Task: estimate the RPBE result for the Σ31 (7-32)[11-2] symmetric tilt grain boundary in bcc Mo (remark: not checked against measurements).
Answer: W_sep 3.90 J/m²

Q: What does scalar-relativistic r2SCAN give for an isolated neutral Ta–Ir atom pair (positive sign corresponds to δ+ on Ir, lowest electronic state obtained)?
A: The electric dipole moment at an internuclear distance of 1.6 Å is -0.99 D, the electric dipole moment at an internuclear distance of 1.8 Å is -1.66 D and the electric dipole moment at an internuclear distance of 2 Å is -2.27 D.

Q: What does rev-vdW-DF2 give for SiCl2I2(ads) on hex. MoSi2(10-11) (Si-term.) (remark: this method missed its lab check on binding energies)?
A: The adsorption free energy in the harmonic approximation at 200 °C and 10 Pa is 0.70 eV, the adsorption free energy in the harmonic approximation at 300 °C and 10 Pa is 0.96 eV and the adsorption free energy in the harmonic approximation at 400 °C and 10 Pa is 1.23 eV.

Task: estimate the r2SCAN+rVV10 result for a Pca2_1 ZrO2 (011) slab in vacuum (8 cation layers) (polarization along c, NH substituted for O on both surfaces, 3 per surface per 38 Å² cell) (remark: not checked against measurements; it may have no barrier to the lower form; sensitive to the arrangement of H; only metastable; the k-mesh can miss a band edge).
Answer: EA (bulk band edge, positive polar face) 0.65 eV and E_ea relative to the bulk conduction-band edge (negatively polarised face) 1.68 eV

Q: What does RPBE give for Cl substituting for Si at the metastable form of the coincidence interface of tetragonal MoSi2(110) with O-terminated α-quartz SiO2(0001) (one solute atom per 1.59 nm², matched at 9:7 surface cells, rotated by 19°, SiO2 strained by 4.4% and 4%) (remark: the same calculation in r2SCAN missed its lab check; an idealized interface, with no sites tried inside the SiO2; the partner has distorted; the clean interface may be only metastable; the conductor would break within itself first; the fracture surfaces are metastable; the bare oxygen-rich face may have a lower form)?
A: The Rice-Wang strengthening energy per solute atom (positive = strengthening, negative = embrittling), solute remaining on the MoSi2 surface is -2.31 eV.

Q: What does ωB97M-V//ωB97X-D3(BJ) give for the gas-phase electron-impact dissociative ionization SiF3Br + e⁻ → Br⁺ + SiF3 + 2e⁻ (remark: not checked against measurements)?
A: The 0 K thermochemical limit for the reaction is 15.96 eV.

Task: estimate the rev-vdW-DF2 with HSE06 band edges result for the W interstitial (W_{i}) in 2H-MoS2 (using elemental reference phases for the atomic chemical potentials) (remark: a lower state may be missing; not checked against measurements).
Answer: E_form (E_F at midgap) 5.04 eV and most stable charge state with the Fermi level at midgap 1 e

Task: estimate the rev-vdW-DF2 result for an ordered monolayer of the phosphonic acid C18H39O3P (R-PO(OH)2 → RPO3H* + ½ H2, R = octadecyl) on bare Cu(100) surface (remark: not checked against measurements; a small difference, which magnifies errors; at one density or more, a proton has passed between the heads, so the equation gives their average form).
Answer: ΔE_rxn per additional molecule for a coverage change from 4.51 to 5.26 nm⁻² (exothermic if negative) -3.0 eV

Q: What does r2SCAN+rVV10 give for the reaction N-H* + HfI4 → N-HfI3* + HI (first ligand exchange) on (0001) surface of β-Si3N4 covered by 6.0 NH2 and 6.0 NH per nm² (surface supercell of 1.50 nm²)?
A: The ZPE correction to the apparent activation barrier, measured from the separated reactants is 0.00 eV and the zero-point energy correction to the reaction energy from the separated reactants to the separated products is -0.19 eV.

Task: estimate the GGA-PBEsol result for tetragonal (P42/nmc) ZrO2 with C on 6.25% of the cation sites (stress-free, one quasi-random Zr30C2O64 cell) (remark: the same calculation in r2SCAN+rVV10 missed its lab check; the tetragonal cell is distorted, and is tetragonal only on average).
Answer: ΔE relative to the polar Pca2_1 phase 9.4 meV per formula unit

Task: estimate the ωB97M(2)//PBE0-D3(BJ) result for the gas-phase reaction [Ca(Me-amd)2]2 → 2 Ca(Me-amd)2 (Me-amd: N,N'-dimethylacetamidinato) (remark: not checked against measurements).
Answer: ΔH_diss at 298 K 181.8 kJ/mol

Task: estimate the HSE06 on r2SCAN+rVV10 geometries result for antipolar orthorhombic (Pbca) ZrO2 with Er on 18.8% of the cation sites and compensating vacancies on 4.69% of the O sites (stress-free, one quasi-random Zr26Er6O61 cell) (remark: not checked against measurements; the polar phase is strongly distorted; a more distorted form of the stress-free polar phase is lower; the antipolar phase is strongly distorted; a more distorted form of the stress-free antipolar phase is lower; 4f levels left out).
Answer: highest occupied energy level vs. that of the polar Pca2_1 polymorph, aligned on the anions -0.01 eV and conduction band minimum relative to that of the polar Pca21 phase (aligned at the anions) -0.01 eV

Q: What does GGA-PBEsol give for tungsten replacing iridium at the pure edge (1/2)⟨110⟩ dislocation in cubic Ir [Fm-3m] (dislocation with b = 1/2⟨110⟩ lying along ⟨112⟩ in the (111) slip plane, defect–image distance 9.4 Å along the line)?
A: The W nearest-neighbour distance at the dislocation core is 2.58 Å, the net charge of W at the dislocation core from Löwdin population analysis is 0.21 e, the distance r from the core center, most stable site is 1.3 Å and the percentage excess in Voronoi volume at its preferred site in the pristine core is 5.8 %.

Q: What does PBEsol ΔSCF on r2SCAN+rVV10 geometries give for an O atom (in ClMoO2; bonded to Mo, and to Ge of the surface) of the adsorbed product of the step MoO2Cl2 → MoO2Cl* + Cl* on p(2×2) asymmetric-dimer reconstruction of clean Ge(100) (at a coverage of 0.78/nm²) (remark: its lab check passed, but had no case like this; the product may have lower forms; less sure, as electrons probably drifted into a level that the hole pulls down)?
A: The E_B(O 1s) (adsorbate-free surface E_vac = 0, calibrated to one experimental line) is 535.21 eV.

Task: estimate the HSE result for a vacancy of Sr next to interstitial H in tetragonal SrTiO3 [I4/mcm] (charge 0, spin 1/2, about C1 symmetry, nucleus: O with 2 Ti at 1.90 to 2.06 Å and 2 Sr at 2.56 to 2.72 Å, 2.66 Å from the atom with the most spin) (remark: this charge is never the stable one; some of the distortion may be the host's own).
Answer: principal component of A(¹⁷O) with the smallest absolute value 1.25 MHz, intermediate-magnitude principal value of the ¹⁷O hyperfine tensor 1.44 MHz, ¹⁷O principal hyperfine coupling constant (largest in magnitude) -33.5 MHz and core-polarisation term of the isotropic ¹⁷O HFCC 10.0 MHz

Task: estimate the scalar-relativistic MP2 result for an isolated pair of neutral Mg and As atoms (lowest electronic state found, head-on collision, by centre-of-mass energy) (remark: not checked against measurements).
Answer: distance of closest approach at 1 eV 1.988 Å, distance of closest approach at 3 eV 1.805 Å, distance of closest approach at 10 eV 1.527 Å, distance of closest approach at 30 eV 1.206 Å, distance of closest approach at 100 eV 0.903 Å and distance of closest approach at 300 eV 0.684 Å